Relaxed structures from a DFT study of atomic O adsorbed on Si-terminated Mo3Si(110) precovered with 11.1 C per nm²

They can include metastable forms and reference structures, such as a clean host or a free molecule. Learned potentials proposed many of the starting structures, and made any amorphous part.

A slab (C15Mo48OSi24), relaxed in rev-vdW-DF2 with the first 32 atoms held:
88
Lattice="11.9807 0 0 -3.9936 11.2955 0 0 0 22.5" pbc="T T F"
Si 5.99 0 6
Si 9.984 1.412 6
Si 1.997 2.824 6
Si 5.99 4.236 6
Si -1.997 5.648 6
Si 1.997 7.06 6
Si 5.99 8.472 6
Si -1.997 9.884 6
Mo 0.499 0.706 6.865
Mo 3.494 0.706 6.865
Mo -0.499 3.53 6.865
Mo 8.486 3.53 6.865
Mo 4.493 6.354 6.865
Mo 7.488 6.354 6.865
Mo 0.499 9.178 6.865
Mo 3.494 9.178 6.865
Mo 7.987 0.706 7.729
Mo 5.99 2.118 7.729
Mo 3.994 3.53 7.729
Mo 1.997 4.942 7.729
Mo 0 6.354 7.729
Mo -1.997 7.766 7.729
Mo 7.987 9.178 7.729
Mo 5.99 10.589 7.729
Mo 1.498 2.118 8.594
Mo 10.483 2.118 8.594
Mo 6.489 4.942 8.594
Mo 9.485 4.942 8.594
Mo 2.496 7.766 8.594
Mo 5.491 7.766 8.594
Mo -1.498 10.589 8.594
Mo 1.498 10.589 8.594
Si -0.038 8.448 9.271
Si 0.037 4.29 9.397
Si 3.987 5.642 9.441
Si 3.983 9.934 9.389
Si 7.98 11.28 9.387
Si 7.961 2.86 9.481
Si 8.009 7.106 9.459
Si 4.033 1.413 9.579
Mo 2.545 3.521 10.302
Mo 9.409 0.672 10.353
Mo 6.58 0.822 10.415
Mo -1.476 6.521 10.444
Mo -2.611 9.206 10.402
Mo 6.408 9.311 10.371
Mo 5.507 3.497 10.522
Mo 1.391 6.403 10.532
C 2.361 9.895 10.721
Mo 0.194 10.366 10.9
Mo 10.077 3.457 11
Mo 5.961 6.467 11.012
Mo 3.792 7.911 11.048
Mo 0.055 2.006 11.067
Mo 2.021 0.567 11.218
Mo 8.095 5.034 11.182
C -0.025 8.103 11.222
Mo 0.34 4.639 12.045
Mo 3.527 4.946 12.07
C 10.138 1.563 12.183
C -1.688 5.27 12.162
Mo 3.99 10.469 12.205
Mo 7.266 10.797 12.215
Mo 8.253 7.77 12.302
Mo 8.064 2.288 12.43
C 2.719 6.884 12.402
Mo 1.621 8.695 12.442
C -2.761 10.078 12.42
C 6.646 0.787 12.524
Mo 4.665 1.536 12.486
C 5.017 3.56 12.632
Si 1.951 2.797 12.832
Si 5.741 8.555 12.835
Mo -0.8 7.093 12.961
C 0.45 10.424 13.023
Si 6.198 4.987 13.105
C 6.379 6.872 13.165
C 2.735 1.228 13.264
C 7.845 4.185 13.308
Si 9.04 5.543 13.53
Si -1.34 10.719 13.465
C 1.97 4.415 13.638
Si 1.612 6.151 13.646
C 5.714 10.284 13.557
Si 9.476 0.772 13.901
C -2.535 7.308 13.874
Si 1.991 10.983 13.986
O 0.816 7.468 14.274

A slab (C15Mo48OSi24), relaxed in rev-vdW-DF2 with the first 32 atoms held:
88
Lattice="11.9807 0 0 -3.9936 11.2955 0 0 0 22.5" pbc="T T F"
Si 5.99 0 6
Si 9.984 1.412 6
Si 1.997 2.824 6
Si 5.99 4.236 6
Si -1.997 5.648 6
Si 1.997 7.06 6
Si 5.99 8.472 6
Si -1.997 9.884 6
Mo 0.499 0.706 6.865
Mo 3.494 0.706 6.865
Mo -0.499 3.53 6.865
Mo 8.486 3.53 6.865
Mo 4.493 6.354 6.865
Mo 7.488 6.354 6.865
Mo 0.499 9.178 6.865
Mo 3.494 9.178 6.865
Mo 7.987 0.706 7.729
Mo 5.99 2.118 7.729
Mo 3.994 3.53 7.729
Mo 1.997 4.942 7.729
Mo 0 6.354 7.729
Mo -1.997 7.766 7.729
Mo 7.987 9.178 7.729
Mo 5.99 10.589 7.729
Mo 1.498 2.118 8.594
Mo 10.483 2.118 8.594
Mo 6.489 4.942 8.594
Mo 9.485 4.942 8.594
Mo 2.496 7.766 8.594
Mo 5.491 7.766 8.594
Mo -1.498 10.589 8.594
Mo 1.498 10.589 8.594
Si -0.035 8.454 9.268
Si 0.046 4.304 9.397
Si 3.986 9.94 9.379
Si 7.97 11.284 9.383
Si 7.953 2.881 9.495
Si 3.988 5.669 9.454
Si 7.971 7.094 9.495
Si 4.022 1.419 9.554
Mo 2.511 3.524 10.323
Mo 9.399 0.7 10.354
Mo 6.601 0.822 10.373
Mo -1.464 6.53 10.448
Mo -2.621 9.197 10.378
Mo 6.394 9.326 10.372
Mo 5.502 3.478 10.507
Mo 1.437 6.417 10.526
C 2.381 9.918 10.764
Mo 0.188 10.4 10.894
Mo 10.077 3.482 10.987
Mo 3.804 7.965 11.037
Mo 0.047 2.021 11.052
Mo 1.971 0.548 11.198
Mo 8.132 5.049 11.24
Mo 5.966 6.418 11.164
C 0.017 8.13 11.206
Mo 0.317 4.648 12.063
Mo 3.412 4.992 12.094
C 10.146 1.603 12.181
C -1.672 5.305 12.151
Mo 3.987 10.557 12.226
Mo 7.256 10.837 12.206
Mo 4.554 1.503 12.278
C 5.344 4.596 12.254
Mo 8.298 7.816 12.303
Mo 8.067 2.335 12.43
C 2.701 6.934 12.405
Mo 1.634 8.754 12.443
C -2.777 10.063 12.411
C 6.598 0.896 12.482
Si 2.012 2.846 12.824
Si 5.722 8.674 12.846
Mo -0.786 7.148 12.951
C 0.444 10.5 12.998
C 2.667 1.236 13.237
C 6.463 7.075 13.225
C 7.935 4.213 13.426
Si 6.412 5.266 13.548
Si -1.364 10.735 13.465
C 1.944 4.473 13.648
Si 9.173 5.544 13.594
C 5.734 10.37 13.589
Si 1.584 6.211 13.656
Si 9.481 0.851 13.921
C -2.508 7.34 13.878
Si 1.976 11.098 13.96
O 0.816 7.539 14.286

A slab (C15Mo48Si24), relaxed in rev-vdW-DF2 with the first 32 atoms held:
87
Lattice="11.9807 0 0 -3.9936 11.2955 0 0 0 22.5" pbc="T T F"
Si 5.99 0 6
Si 9.984 1.412 6
Si 1.997 2.824 6
Si 5.99 4.236 6
Si -1.997 5.648 6
Si 1.997 7.06 6
Si 5.99 8.472 6
Si -1.997 9.884 6
Mo 0.499 0.706 6.865
Mo 3.494 0.706 6.865
Mo -0.499 3.53 6.865
Mo 8.486 3.53 6.865
Mo 4.493 6.354 6.865
Mo 7.488 6.354 6.865
Mo 0.499 9.178 6.865
Mo 3.494 9.178 6.865
Mo 7.987 0.706 7.729
Mo 5.99 2.118 7.729
Mo 3.994 3.53 7.729
Mo 1.997 4.942 7.729
Mo 0 6.354 7.729
Mo -1.997 7.766 7.729
Mo 7.987 9.178 7.729
Mo 5.99 10.589 7.729
Mo 1.498 2.118 8.594
Mo 10.483 2.118 8.594
Mo 6.489 4.942 8.594
Mo 9.485 4.942 8.594
Mo 2.496 7.766 8.594
Mo 5.491 7.766 8.594
Mo -1.498 10.589 8.594
Mo 1.498 10.589 8.594
Si -0.041 8.454 9.26
Si 0.036 4.287 9.397
Si 3.989 5.645 9.436
Si 3.987 9.93 9.39
Si 7.983 11.286 9.391
Si 7.95 2.86 9.488
Si 8.004 7.108 9.454
Si 4.029 1.415 9.575
Mo 9.411 0.664 10.348
Mo 2.542 3.529 10.289
Mo 6.562 0.825 10.423
Mo -1.514 6.523 10.45
Mo -2.617 9.215 10.414
Mo 6.431 9.3 10.37
Mo 5.486 3.508 10.526
Mo 1.368 6.408 10.533
C 2.353 9.872 10.717
Mo 0.182 10.378 10.905
Mo 10.068 3.451 10.995
Mo 5.958 6.475 11.015
Mo 3.806 7.886 11.037
Mo 0.057 2.024 11.066
Mo 2.023 0.58 11.227
Mo 8.093 5.037 11.193
C -0.025 8.13 11.182
Mo 0.342 4.647 12.034
Mo 3.463 4.974 12.097
C 10.145 1.566 12.18
C -1.69 5.223 12.175
Mo 4.012 10.474 12.163
Mo 7.261 10.8 12.217
Mo 8.262 7.772 12.33
Mo 8.055 2.288 12.412
C 2.678 6.888 12.383
Mo 1.635 8.664 12.422
C -2.765 10.103 12.43
C 6.648 0.772 12.542
Mo 4.695 1.535 12.503
C 4.968 3.585 12.618
Si 1.943 2.801 12.833
Si 5.739 8.566 12.841
Mo -0.765 7.088 12.868
C 0.424 10.372 13.037
Si 6.179 4.992 13.109
C 6.393 6.884 13.166
C 2.753 1.247 13.275
C 7.828 4.191 13.301
Si 9.052 5.535 13.545
Si -1.344 10.737 13.474
C 1.938 4.46 13.577
C 5.707 10.294 13.565
Si 1.513 6.242 13.76
Si 9.464 0.782 13.889
C -2.496 7.305 13.858
Si 1.991 10.912 13.973
